{"formula": "Mg₁₄InBi", "sg": "P-6m2, no. 187", "case": "neutral vacancy on the Mg sublattice (next to 12 Mg), 48-atom cell, from the pure elements", "xc": "DFT-PBEsol", "remark": "doubtful", "ΔEf [eV]": 0.82}
{"formula": "ordered HfSn₀.₅Si₀.₅O₄", "sg": "Imm2, no. 44", "xc": "SevenNet-l3i5 (machine-learned potential)", "enthalpy of formation [eV/atom]": -2.72}
{"formula": "ordered Sc₀.₅In₀.₂₅Ga₀.₂₅N", "sg": "Pmmm, no. 47", "case": "neutral vacancy on the Sc sublattice, 32-atom cell", "xc": "DFT-r2SCAN", "average outward relaxation of the first-neighbor shell around the defect [angstrom]": 0.104, "maximum atomic displacement in the host lattice [angstrom]": 0.132}
{"formula": "Hf₂TiNbSi₈", "sg": "C222, no. 21", "case": "neutral vacancy on the Si sublattice (next to 2 Hf, 9 Si and 3 Ti), 36-atom cell, from the pure elements", "xc": "optPBE-vdW", "remark": "doubtful: it includes the strain energy of another functional's geometry", "ΔEf [eV]": 1.79}
{"formula": "KAuO2", "sg": "Cmcm", "case": "(100) surface, 10.8 Å film", "xc": "DFT-HSE06", "average nearest-neighbor distance [angstrom]": 2.150, "distance between the top and bottom atomic planes of the slab [angstrom]": 8.643, "minimum atomic pair distance r_min [angstrom]": 1.987}
{"formula": "eta-carbide-type Ti₄Cu₂O", "case": "Li atom occupying a Cu lattice site, 1 in 8", "xc": "DFT-r2SCAN", "unit cell dimension a [angstrom]": 11.39, "average distance from the dopant site to its 12 nearest neighbors [angstrom]": 2.708, "relative change in volume per atom [%]": 0.116}
{"formula": "Ag₂CrGaF₈", "sg": "Cmmm, no. 65", "case": "(010) slab, 3.8 Å film", "xc": "DFT-HSE06", "ionization energy [eV]": 8.11}
{"formula": "Sc₂InN", "sg": "P6₃/mmc, no. 194", "case": "(10-10) slab, 11.2 Å film", "xc": "DFT-r2SCAN", "E_vac − EF [eV]": 3.24}
{"formula": "Ba₂ScPd₄Sn₃", "sg": "P-4m2, no. 115", "case": "neutral Pd-on-Sn antisite (5-fold site), 30-atom cell, from the pure elements", "xc": "DFT-PBEsol", "ΔEf [eV]": 1.47}
{"formula": "Mg₂YPd", "sg": "Cmcm, no. 63", "case": "Cu atom occupying a Pd lattice site, 1 in 6", "xc": "BEEF-vdW", "density of states within about 0.4 eV of the Fermi energy [states/eV per atom]": 0.591}
{"formula": "PtPd₂Ge₄", "sg": "R-3m, no. 166", "case": "Ni atom occupying a Pt lattice site, 1 in 4", "xc": "DFT-HSE06", "density of states within about 0.4 eV of the Fermi energy [states/eV per atom]": 0.308}
{"formula": "Ta₄Mo", "sg": "I4/mmm, no. 139", "case": "(101) slab, 9.5 Å film", "xc": "DFT-PBEsol", "density of states within about 0.2 eV of the Fermi energy [states/eV per atom]": 1.035}
{"formula": "YCu₂As₂", "sg": "P-3m1, no. 164", "xc": "DFT-PBEsol", "enthalpy of formation [eV/atom]": -0.63}
{"formula": "IrGe4", "sg": "P3121", "case": "Pd substituting for Ge (site 1 of 3), 1 in 24", "xc": "DFT-PBEsol", "ΔE_sub [eV]": 0.01}
{"formula": "CsRb₂Au₃Sb₂", "sg": "C2/m, no. 12", "xc": "DFT-PBEsol", "strong optical absorption onset E_onset at 10 μm⁻¹ [eV]": 1.674, "optical reflectivity at a wavelength of 589 nm [%]": 43.73, "refractive index at a wavelength of 589 nm": 3.977, "extinction coefficient at 589 nm": 1.872, "refractive index at a wavelength of 193 nm": 1.179, "extinction coefficient at 193 nm": 1.380}
{"formula": "MgLa2Ir4Si3", "sg": "C222", "case": "Au substituting for Ir (site 2 of 3), 1 in 12", "xc": "DFT-HSE06", "remark": "doubtful: it includes the strain energy of another functional's geometry", "ΔE_sub [eV]": 2.00}
{"formula": "Mg4AsSe2I", "sg": "I-4", "xc": "DFT-HSE06", "atomic volume [Å3/atom]": 28.7}
{"formula": "WRh", "sg": "P4/mmm, no. 123", "case": "(110) slab, 9.7 Å film", "xc": "WC", "density of states within about 0.2 eV of the Fermi energy [states/eV per atom]": 0.859}
{"formula": "Y₃C", "sg": "Immm, no. 71", "case": "(010) slab, 5.0 Å film", "xc": "DFT-r2SCAN", "surface energy σ [J/m2]": 0.86}
{"formula": "Ag₈Sn₃", "sg": "C2/m, no. 12", "case": "(100) slab, 4.5 Å film", "xc": "optB88-vdW", "E_vac − EF [eV]": 4.44}
{"formula": "MgMnSi", "sg": "P4/nmm", "case": "(100) surface, 5.7 Å film", "xc": "HSEsol", "remark": "doubtful: the result may owe much to the strain of another method's geometry", "maximum local spin moment [μ_B]": 3.691}
{"formula": "Ti2AgAl3", "sg": "P3m1", "case": "(11-20) surface, 5.8 Å film", "xc": "HSE12s", "density of states within about 0.2 eV of the Fermi energy [states/eV per atom]": 0.535}
{"formula": "hcp aluminium", "sg": "P6₃/mmc, no. 194", "case": "(10-11) slab, 10.9 Å film", "xc": "rev-vdW-DF2", "density of states within about 0.2 eV of the Fermi energy [states/eV per atom]": 0.479}
{"formula": "ordered In₀.₆Ga₀.₄P₀.₄Sb₀.₆", "sg": "C2, no. 5", "xc": "DFT-PBEsol", "theoretical energy gap between occupied and unoccupied states [eV]": 0.107}
{"formula": "Sb₃Se₂", "sg": "R-3m, no. 166", "xc": "optB88-vdW", "density of states within about 0.4 eV of the Fermi energy [states/eV per atom]": 0.495}
{"formula": "HgZnSe2", "sg": "I-42d", "case": "(110) surface, 4.2 Å film", "xc": "DFT-HSE06", "surface energy σ [J/m2]": 0.19}
{"formula": "orthorhombic lanthanum titanium trioxide", "case": "Cl atom occupying an O lattice site (4-fold site), 1 in 24", "xc": "r2SCAN+D3(BJ)-ATM", "density of states within about 0.4 eV of the Fermi energy [states/eV per atom]": 0.508}
{"formula": "ordered Ta₀.₂₅Nb₁.₇₅N", "sg": "P3m1, no. 156", "case": "O atom occupying a N lattice site (site 2 of 4), 1 in 16", "xc": "SevenNet-0 (machine-learned potential)", "ΔE_sub [eV]": 0.03}
{"formula": "CaAg3Ga3", "sg": "P21/m", "xc": "SevenNet-l3i5 (machine-learned potential)", "modulus of rigidity (Hill average) [GPa]": 13.86, "Hill-averaged Young's modulus [GPa]": 38.76, "νH": 0.398, "longitudinal wave velocity of the polycrystalline aggregate [km s⁻¹]": 3.428, "speed of sound (shear waves, polycrystal) [km s⁻¹]": 1.409, "Debye characteristic temperature from elastic data [K]": 176.5}
{"formula": "TiTa₂Nb₃C₃", "sg": "R3, no. 146", "case": "Hf atom occupying a Ti lattice site, 1 in 4", "xc": "HSEsol", "density of states within about 0.4 eV of the Fermi energy [states/eV per atom]": 0.396}
{"formula": "Y4ZnSe3", "sg": "I4/mmm", "xc": "r2SCAN+SOC", "density of states within about 0.4 eV of the Fermi energy [states/eV per atom]": 0.440}
{"formula": "Sr3In2As4", "sg": "C2/m", "xc": "DD-RSH-CAM", "theoretical width of the largest electronic gap close to EF [eV]": 0.858, "theoretical energy gap between occupied and unoccupied states [eV]": 0.858}